| formula | symmetry | system | theory | result |
|---|---|---|---|---|
| ordered Sn$_{0.25}$Si$_{0.75}$ | Fmm2 | +1.5% equibiaxial strain in (010) | SevenNet-l3i5 (machine-learned potential) | volume 25 Å³ per atom |
| BiGe$_2$SbTe$_5$ | P3m1 | - | rev-vdW-DF2 | mean electron mass 0.10 electron masses |